Simulation summary

transition-state theory on rev-vdW-DF2//r2SCAN+rVV10 run on clean (110) facet of Mo, trimethylindium adsorbed on a full inhibitor layer of aniline (bound by aniline → C6H6N* + ½ H2; 2.6 per nm²), less one molecule per cell,, 1.54 nm² supercell, gas pressure 10 Pa (remark: not checked against measurements; with estimated vibrations) finished: lg θ_eq for molecular adsorption at 250 °C, with no reactions considered = 0.0
r²SCAN run on wurtzite GaN with Mg on 12.5% of the cation sites and Zr on 12.5% of the cation sites, stress-free, one quasi-random Ga36Mg6Zr6N48 cell, single domain (remark: not checked against measurements) finished: elastic stiffness C11 = 298 GPa, elastic stiffness C12 = 131 GPa, elastic stiffness C13 = 108 GPa, elastic stiffness C33 = 266 GPa, elastic stiffness C44 = 82 GPa
r²SCAN run on interstitial Cl in amorphous Ga-Zn oxide (Ga:Zn = 1:5), charge -1, as a chloride ion, with Cl bonded to Zn at 2.25 Å, Zn at 2.62 Å (remark: a learned potential made the glass) finished: highest harmonic LVM wavenumber of the defect in a rigid host = 264 cm-1, Bader charge of that Cl = -0.66 e
r2SCAN+rVV10 run on Al on the Zr sublattice paired with a missing O atom at the 180° ferroelectric domain wall on (100) in polar orthorhombic (Pca2₁) ZrO2, with the tetragonal pattern reversed and the polar layers in register, charge +1, defect at (0, 0, 0) and (0.25, -0.25, -0.25) of the non-polar parent's cell, 3-fold O site, one defect per 51 Å² of wall (remark: the defect changes its form as the wall passes) finished: shortest Al bond length in the preferred domain = 1.83 Å, Bader charge on Al in the energetically favoured domain = 2.58 e